Ga$_2$GeS(110) surface in I$\bar{4}$2d, film thickness 7.9 Å
functional: r²SCAN
calculated smallest direct gap: 1.403 eV